[optB88-vdW//rev-vdW-DF2] SiH2Cl2 adsorbed on Si-terminated tetragonal WSi2(112) precovered with 12.9 O per nm², 1.24 nm² cell (remark: the same calculation in rev-vdW-DF2 missed its lab check on clean surfaces; the surface itself rearranges; may include a further rebuilding of the surface): adsorption energy (negative if bound) = -0.65 eV, change in adsorption energy from the clean surface (positive if weaker) = -0.19 eV